Computed values

AlGaH6 (space group Imma) / r2SCAN / mixing enthalpy with respect to Fd-3m AlH<sub>3</sub> and Fd-3m GaH<sub>3</sub> 12.27 meV/atom